Computed values

Q: What does r2SCAN meta-GGA give for the hafnium tantalum aluminum carbide Hf2Ta2AlC3 [P6_3/mmc, #194]?
A: The interband ε2 (0.5 eV) is 17, the interband ε2 (0.75 eV) is 14, the interband ε2 (1 eV) is 16, the interband ε2 (1.25 eV) is 17, the interband ε2 (1.5 eV) is 27 and the interband ε2 (2 eV) is 22.

Task: estimate the r2SCAN meta-GGA result for Pd4CuBi [C2/m].
Answer: interband ε2 (3 eV) 9.9 and interband ε2 (5 eV) 6.0